DFT results

LDA+SOC run on PtPd5As (#123) finished: near-Fermi-level density of states (DOS, window half-width ≈ 0.2 eV) = 0.726 states/eV per atom
WC run on NbZn2 (#71), on the lattice of NbPd2 finished: near-Fermi-level density of states (DOS, window half-width ≈ 0.2 eV) = 1.011 states/eV per atom, average v_F = 2.990 10⁵ m/s
PBEsol+SOC run on rutile tantalum dioxide finished: near-Fermi-level density of states (DOS, window half-width ≈ 0.2 eV) = 0.419 states/eV per atom
HSE12s run on La2AgSi (#225) finished: near-Fermi-level density of states (DOS, window half-width ≈ 0.2 eV) = 0.696 states/eV per atom, average v_F = 3.085 10⁵ m/s